Computed values

formula; case; method; remark; initial-state C 1s core-level shift (CLS) in binding energy due to the defect for a single atom at 3.4 Å from its centre (higher in value of 2 inequivalent sites there) [eV]; defect-induced initial-state C 1s core-level shift for one atom 3.6 Å from the defect center [eV]
SiO2 on (1-100) 4H-SiC; "Si on C's site (charge +1; spin moment 1 μB; 0.3 Å into the amorphous SiO2 from the interface; nearest its centre are Si at 0.0 Å, O at 1.6 Å and Si at 2.2 Å) in a stack"; PBEsol on HSE06 geometries; "atoms' shifts narrowly missed their lab check; one small model of the interface"; 0.64; 0.70